First-principles data

MACE-MPA-0 (machine-learned potential) run on Cs4Pd2Te3Se (space group Pm) finished: volume = 38 Å³/atom
DFT-PBEsol run on TiRh5Ga4 (space group P4/mmm) finished: bulk modulus = 212 GPa
DFT-HSE06 run on Cr3AgO8 (space group P-1), neutral Cr vacancy (6-fold site), 36-atom cell finished: calculated widest gap near the Fermi level = 1.369 eV, calculated gap between filled and empty levels = 0.799 eV, net spin moment of the cell = 3 μB, largest spin moment on one atom = 2.410 μB
DFT-HSE06 run on MgCr5S8 (space group I-4m2), neutral chromium vacancy (6-fold site), periodic cell with 28 atoms finished: density of states within about 0.4 eV of the Fermi level = 0.117 states/eV per atom, spin polarisation near the Fermi level = 97.22 %, net spin moment of the cell = 26 μB, largest spin moment on one atom = 3.030 μB
HSE06+D3 run on ordered WS1.5Te0.5 (space group P2/m), atomically thin sheet, layer number N = 1 finished: cleavage energy = 0.4 J/m2
DFT-PBEsol run on Mg3Hf3Zr (space group P63/m), neutral hafnium vacancy, supercell size: 28 atoms, reference: pure elements finished: defect formation energy = 1.9 eV
WC run on calcium metagermanate wollastonite (space group P-1), germanium-site manganese (site 2 of 3), 1 of 6 replaced (remark: doubtful) finished: calculated widest gap near the Fermi level = 1.269 eV
WC run on HfZr2Rh2NiAl3(010) (space group Amm2), 18.2 Å slab (remark: doubtful: it includes the strain energy of another functional's geometry) finished: surface energy = 2.3 J/m2
PBEsol+SOC run on KRbU2O6 (space group Fm-3m) (remark: doubtful: the moment doesn't fit the electron count, so bands are partly filled on this k-mesh) finished: largest spin moment on one atom = 0.819 μB, largest orbital moment on one atom, in size = 0.986 μB
DFT-PBEsol run on Lu3NiPd2Pb3 (space group P-6) finished: density of states within about 0.4 eV of the Fermi level = 0.412 states/eV per atom, energy of mixing from LuNiPb and LuPdPb in the P-62m structure = 15.09 meV/atom
DFT-PBEsol run on RhPt4 (space group R-3m) finished: volume = 15 Å³/atom
r2SCAN+D3(BJ) run on TiMo3S2Se6 (space group Cm), sulfur-site phosphorus (next to 1 Mo and 2 Ti), 1 of 4 replaced finished: density of states within about 0.4 eV of the Fermi level = 0.329 states/eV per atom
DFT-r2SCAN run on Mg3N2 (space group Ia-3), W substituting for Mg, 1 in 24 finished: net spin moment of the cell = 2 μB, largest spin moment on one atom = 0.821 μB
DFT-HSE06 run on rock-salt plutonium monoantimonide(001), 12.3 Å slab finished: density of states within about 0.2 eV of the Fermi level = 0.119 states/eV per atom, spin polarisation near the Fermi level = 72.35 %, largest spin moment on one atom = 4.882 μB
DFT-HSE06 run on Sr2LaInTe4 (space group P2/m), tellurium-site iodine (next to 2 In, 1 La and 3 Sr), 1 of 16 replaced finished: calculated widest gap near the Fermi level = 0.587 eV, calculated gap between filled and empty levels = 0.000 eV
optB88-vdW run on IrCo5Ni4 (space group P3m1), Pd substituting for Ni (site 2 of 4), 25% Pd finished: density of states within about 0.4 eV of the Fermi level = 1.217 states/eV per atom, spin polarisation near the Fermi level = -47.66 %, net spin moment of the cell = 10.63 μB, largest spin moment on one atom = 1.698 μB